DFT results

formula	symmetry	system	method	remark	result
Y₃Si	Pnma, #62	neutral Si vacancy, 32 atoms per supercell	r²SCAN+rVV10	-	density of states N(E) averaged over approximately EF ± 0.4 eV 1.122 states/eV per atom
SrI2	R-3m	sheet, 2 layers	r²SCAN+D4	-	CBM depth below vacuum 2.5 eV
Zr2BiO2	I4/mmm	neutral Zr-on-Bi antisite, 25-atom cell, from the pure elements	PET-OMat-S (machine-learned potential)	-	formation energy E_f 2.0 eV
SrLa5Ag6	Cmmm	-	r²SCAN+SOC	-	density of states N(E) averaged over approximately EF ± 0.4 eV 0.876 states/eV per atom
Nb5Si3	P63/mcm	Co substituting for Si, 1 in 12	DFT-PBEsol	-	density of states N(E) averaged over approximately EF ± 0.4 eV 0.715 states/eV per atom
TiAu3Zn2	P4/mmm	-	TASK	-	density of states N(E) averaged over approximately EF ± 0.4 eV 0.373 states/eV per atom; spin polarization near the Fermi level 15.30 %; maximum local spin moment 1.042 Bohr magnetons
CsBiSTe	R3m, #160	-	DFT (r2SCAN)	-	ΔHf -0.8 eV per atom
CaNi3Al2	P6/mmm	neutral Ca vacancy, 36-atom cell	BEEF-vdW	-	density of states N(E) averaged over approximately EF ± 0.4 eV 0.479 states/eV per atom
Ti₂FeCoSb₂	I4̄2d, #122	neutral Sb vacancy, 24-atom host supercell, chemical potentials taken from the elemental phases	DFT-PBEsol	-	formation energy E_f 4.8 eV
Ti₅Ru₆As (001)	Immm, #71	19.3 Å thick	DFT (r2SCAN)	-	vacuum work function 4.6 eV
ZrTiSnS₆	P3m1, #156	Ta on the Ti site, 1/4 substitution	r²SCAN+rVV10	doubtful	total spin moment per cell 1 Bohr magnetons
Ba₃SrO₈	Immm, #71	-	DFT-PBEsol	-	mean clamped-ion dielectric constant 3.610; orientationally averaged refractive index in the long-wavelength limit 1.900
1T-TiSe2	P-3m1	Te substituting for Ti, 1 in 9	vdW-DF2	-	density of states N(E) averaged over approximately EF ± 0.4 eV 0.342 states/eV per atom
Hf4Fe2PdPtSb4	I-4	-	vdW-DF3-opt2	doubtful	mh* (harmonic average over directions) 1.264 m_e
LiAuS2	C2/m	(100) surface, 13.4 Å film	hybrid DFT (HSE06)	-	surface formation energy 0.2 J/m2
MgIn₂ (101̄0)	P6̄2m, #189	9.7 Å thick	DFT (LDA)	doubtful: it includes the strain energy of another functional's geometry	surface formation energy 0.7 J/m2
CaCoF₄ (001)	I4₁/a, #88	10.9 Å thick	hybrid DFT (HSE06)	-	surface formation energy 0.5 J/m2
Pd2NiAu	P4/mmm	Hg substituting for Au, 1 in 8	DFT (LDA)	doubtful: it includes the strain energy of another functional's geometry	energy of substitution -0.2 eV
RhCo₃Pt	R3m, #160	-	DFT (r2SCAN)	-	magnetic moment per atom 1.4 μB per atom
Sc₄InGeC₂	P6̄m2, #187	neutral Ge self-interstitial, 32 atoms per supercell	hybrid DFT (HSE06)	-	density of states N(E) averaged over approximately EF ± 0.4 eV 0.261 states/eV per atom
InGa2Al3Sb4P2	P1	-	DFT (r2SCAN)	-	mass per unit volume 4.573 g/cm3; average nearest-neighbour interatomic distance 2.493 Å; lattice constant a 7.299 Å; cell length b 7.301 Å; lattice parameter c 8.090 Å; mean interatomic distance between antimony and its 4 nearest neighbouring atoms 2.681 Å
Ir₂RhPt	P4/mmm, #123	neutral antisite Rh on the Ir sublattice, 32 atoms per supercell	HSE12s	-	density of states N(E) averaged over approximately EF ± 0.4 eV 1.004 states/eV per atom
U₂Pt₂In	P4/mbm, #127	-	OFR2	not the ground state	magnetic moment per atom 0.8 μB per atom
Sn₃Si₅	Pm, #6	Bi on the Sn site (site 1 of 3), 1/12 substitution	hybrid DFT (HSE06)	-	theoretical maximum gap around the Fermi energy 0.516 eV; theoretical energy of the lowest unoccupied state relative to the highest occupied state 0.000 eV
Sr₆SiSn₂ (101̄0)	P6̄2m, #189	14.9 Å thick	DFT (LDA)	doubtful: it includes the strain energy of another functional's geometry	surface formation energy 0.8 J/m2
TiNi₉Si₂	P4/mmm, #123	neutral Ni vacancy (site 2 of 4), 48 atoms per supercell	DFT (r2SCAN)	-	mean radial shift ⟨Δr⟩ of the defect's first neighbours (negative if inward) -0.040 Å; maximum host-atom displacement 0.084 Å
CuGa₃AsPTe₂	I2₁2₁2₁, #24	-	DFT-PBEsol	-	CuGa₃As₂Te₂–CuGa₃P₂Te₂ mixing energy (P4̄m2 endmembers as reference) 0.533 meV per atom
B2 PdCu	-	Cd on the Cu site, 1/16 substitution	PET-OMat-S (machine-learned potential)	-	energy of substitution -0.5 eV
SnHfS3	Pnma	-	DFT-PBEsol	-	mh* (harmonic average over directions) 0.572 m_e
BaAu₃Si	I4mm, #107	Zn on the Au site (9-fold site), 1/15 substitution	optB88-vdW	-	density of states N(E) averaged over approximately EF ± 0.4 eV 0.400 states/eV per atom
CdZn₃Se₄	P4̄m2, #115	Sb on the Se site (next to 4 Zn), 1/16 substitution	DFT (LDA)	doubtful: it includes the strain energy of another functional's geometry	energy of substitution 2.4 eV
Pd₃In	Pm3̄m, #221	-	MS1	-	density of states N(E) averaged over approximately EF ± 0.4 eV 0.739 states/eV per atom